Computed values

freestanding (001)-oriented HfO2 thin film 6 cation layers thick, cut from the ferroelectric orthorhombic Pca2_1 phase, polar axis c, 1×2 cell, with 2 × (OH⁻ added on the positive face and H⁺ added on the negative face), doped with 2 Al for Hf and 1 O vacancy per 52 Å² cell, dopants in the outermost cation layer at the polarization's negative face; r2SCAN on r2SCAN+rVV10 geometries (remark: not checked against measurements; sensitive to the arrangement of H); change in vacuum-level offset upon doping (positive-polarization face minus negative-polarization face): -0.30 eV
freestanding (001)-oriented HfO2 thin film 6 cation layers thick, cut from the ferroelectric orthorhombic Pca2_1 phase, polar axis c, 1×2 cell, with 2 × (OH⁻ added on the positive face and H⁺ added on the negative face), doped with 1 Y for Hf and 1 interstitial H per 52 Å² cell, dopants in the outermost cation layer at the polarization's positive face; PBEsol on r2SCAN+rVV10 geometries (remark: not checked against measurements; sensitive to the arrangement of H); change in vacuum-level offset upon doping (positive-polarization face minus negative-polarization face): -0.56 eV
freestanding (001)-oriented HfO2 thin film 6 cation layers thick, cut from the ferroelectric orthorhombic Pca2_1 phase, polar axis c, 1×2 cell, with 2 × (OH⁻ added on the positive face and H⁺ added on the negative face), doped with 2 Sm for Hf and 1 O vacancy per 52 Å² cell, dopants in the outermost cation layer at the polarization's negative face; LDA on r2SCAN+rVV10 geometries (remark: not checked against measurements; sensitive to the arrangement of H); change in vacuum-level offset upon doping (positive-polarization face minus negative-polarization face): 0.28 eV
a free-standing (100) film of 6 cation layers cut from polar orthorhombic (Pca21) Hf0.5Zr0.5O2, polar axis c, Hf and Zr in alternate planes, 1×2 cell, bare, doped with 2 Gd for Hf and 1 O vacancy per 51 Å² cell, dopants in the middle layers; PBEsol on r2SCAN+rVV10 geometries (remark: not checked against measurements; the doped film is only metastable; its sign can depend on which middle layer the dopants took); change in vacuum level difference upon doping (initially higher-E_vac face minus initially lower-E_vac face): -0.40 eV